DFT results

Crystal & Space group & Functional & Remark & Result \\
\hline
Ga₂Pt₈Si & C2/m & DFT-r2SCAN & - & electrons per atom (filled shells, Pt 5d) 9.0; band centre from the Fermi level (filled shells, Pt 5d) -3.38 eV; electrons per atom (filled shells, Ga 4s) 1.2; band centre from the Fermi level (filled shells, Ga 4s) -7.66 eV; electrons per atom (filled shells, Ga 4p) 2.3; band centre from the Fermi level (filled shells, Ga 4p) -4.62 eV \\
In₂AgSr & Cmcm & DFT-r2SCAN & - & elastic constant (C11) 85.3 GPa; elastic constant (C12) 36.4 GPa; elastic constant (C13) 39.3 GPa; elastic constant (C22) 75.5 GPa; elastic constant (C23) 20.0 GPa; elastic constant (C33) 81.9 GPa \\
TiKI₃ & P1 & r²SCAN+U+rVV10 shifted to the HSE06 gap & - & refractive index at 589 nm (at 9° from c) 2.01; refractive index at 589 nm (nearly perpendicular to the ac plane) 2.02; refractive index at 589 nm (along a) 2.10 \\
C₁₆H₁₄O₅ & P1̄ & r²SCAN+rVV10 & - & electron mass (at 25° from [1−10]) 1.8 m_e; electron mass (at 15° from [110]) 3.1 m_e \\
Fe7Al4Ge6 & Im-3m & DFT-r2SCAN & - & states at the Fermi level per eV per atom of its element (Fe 3d) 0.66; states at the Fermi level per eV per atom of its element (Al 3p) 0.052; states at the Fermi level per eV per atom of its element (Ge 4s) 0.013; states at the Fermi level per eV per atom of its element (Ge 4p) 0.069 \\
Au3GaSn2 & I4/mmm & DFT-r2SCAN & - & mean Bader basin volume (Au) 25.3 Å³; mean Bader basin volume (Ga) 15.6 Å³; mean Bader basin volume (Sn) 20.0 Å³ \\
Al₄Ga₃ZnBa₂ & P4̄m2 & DFT-r2SCAN & metallic, and in good metals electrons carry most of the heat & bulk over shear modulus 1.61; longitudinal sound speed 4.57 km/s; transverse sound speed 2.67 km/s; mean sound speed 2.96 km/s; Debye temperature 312 K; minimum lattice thermal conductivity 0.69 W/(m K) \\
Ni₁₂GdB₆ & R3̄m & DFT-r2SCAN & - & states at the Fermi level per eV per atom of its element (Gd 5d) 0.40; states at the Fermi level per eV per atom of its element (Gd 4f) 0.031; states at the Fermi level per eV per atom of its element (Ni 3d) 0.51; states at the Fermi level per eV per atom of its element (B 2p) 0.28 \\
Co₇B₃ & P6₃mc & DFT-r2SCAN & - & nearest neighbours (Co–B) 2.01 Å \\
Sn₂In & C2/m & DFT-r2SCAN & - & density 7.24 g/cm³ \\
ScLiOS & P2₁/c & DFT-HSE06 & - & computed band gap 3.94 eV \\
Al₂ZnY & Cmcm & DFT-r2SCAN & - & elastic constant (C44) 36.0 GPa; elastic constant (C55) 73.6 GPa; elastic constant (C66) 62.2 GPa \\